## half-Heusler ErAuPb(110)
DFT (r2SCAN) results
work function Φ: 3.9 eV

## Zr3Cu4Ge2 in P-62m, (20-21) surface
DFT (r2SCAN) results
work function Φ: 4.0 eV

## rutile tin dioxide in P4_2/mnm, F at an interstitial site
r2SCAN, against HSE06's band edges results
defect donor level below the conduction band edge: 0.99 eV
acceptor energy level EA measured from the top of the valence band: 1.85 eV
energy separation between the deepest defect level and the nearest band edge: 0.99 eV

## pyrite-type RuS2 in Pa-3
hybrid DFT (HSE06) results
computed min. direct gap: 2.12 eV
expt.: smallest direct gap 1.85 eV